We ran DFT-r2SCAN on monoclinic yttrium silver tungsten oxide (YAgW2O8) (P2/c) and found that its stiffness coefficient c11 is 216 GPa, its stiffness coefficient c12 is 77.0 GPa, its stiffness coefficient c13 is 110 GPa, its stiffness coefficient c22 is 130 GPa, its stiffness coefficient c23 is 73.3 GPa and its stiffness coefficient c33 is 194 GPa.
We ran DFT-r2SCAN on monoclinic strontium tin vanadium oxide (SrSnV2O8) (C2/c) and found that its stiffness coefficient c11 is 85.5 GPa, its stiffness coefficient c12 is 49.1 GPa, its stiffness coefficient c13 is 28.4 GPa, its stiffness coefficient c22 is 165 GPa, its stiffness coefficient c23 is 52.0 GPa and its stiffness coefficient c33 is 102 GPa.
When monoclinic calcium vanadium oxide (Ca3V5O12) (C2/c) is calculated with r2SCAN+U, the stiffness coefficient c46 is 4.4 GPa.
We ran DFT-r2SCAN on Ni2In-type CaH2 (P63/mmc) and found that its stiffness coefficient c11 is 104 GPa, its stiffness coefficient c12 is 60.0 GPa, its stiffness coefficient c13 is 22.3 GPa, its stiffness coefficient c33 is 64.6 GPa and its stiffness coefficient c44 is 48.2 GPa.
When tetragonal cesium rhodium oxide (Cs4RhO5) (I4) is calculated with DFT-r2SCAN, the stiffness coefficient c11 is 42.4 GPa, the stiffness coefficient c12 is 22.5 GPa, the stiffness coefficient c13 is 18.8 GPa, the stiffness coefficient c33 is 38.4 GPa, the stiffness coefficient c44 is 11.9 GPa and the stiffness coefficient c66 is 23.0 GPa.
When rhombohedral silver platinum fluoride (Ag6PtF12) (R-3) is calculated with DFT-r2SCAN, the stiffness coefficient c15 is -1.6 GPa.
When orthorhombic indium telluride (InTe3) (Cmcm) is calculated with r2SCAN+rVV10, the stiffness coefficient c44 is 12.1 GPa, the stiffness coefficient c55 is 38.4 GPa and the stiffness coefficient c66 is 6.0 GPa.
We ran r2SCAN+rVV10 on Sr2GaGeP (P21/m) and found that its stiffness coefficient c11 is 65.3 GPa, its stiffness coefficient c12 is 19.9 GPa, its stiffness coefficient c13 is 26.6 GPa, its stiffness coefficient c22 is 107 GPa, its stiffness coefficient c23 is 19.4 GPa and its stiffness coefficient c33 is 65.0 GPa.
When monoclinic titanium indium antimonide (Ti8InSb2) (C2/m) is calculated with DFT-r2SCAN, the stiffness coefficient c11 is 137 GPa, the stiffness coefficient c12 is 98.4 GPa, the stiffness coefficient c13 is 57.5 GPa, the stiffness coefficient c22 is 134 GPa, the stiffness coefficient c23 is 86.9 GPa and the stiffness coefficient c33 is 177 GPa.
We ran DFT-r2SCAN on Au5Zn3 (Cmmm) and found that its stiffness coefficient c11 is 159 GPa, its stiffness coefficient c12 is 137 GPa, its stiffness coefficient c13 is 117 GPa, its stiffness coefficient c22 is 167 GPa, its stiffness coefficient c23 is 117 GPa and its stiffness coefficient c33 is 169 GPa.
We ran DFT-r2SCAN on NiPdRhS4 (Imma) and found that its stiffness coefficient c11 is 158 GPa, its stiffness coefficient c12 is 100 GPa, its stiffness coefficient c13 is 103 GPa, its stiffness coefficient c22 is 177 GPa, its stiffness coefficient c23 is 104 GPa and its stiffness coefficient c33 is 169 GPa.
We ran DFT-r2SCAN on Li4Ca2MgSi2N6 (C2/m) and found that its stiffness coefficient c46 is -8.5 GPa.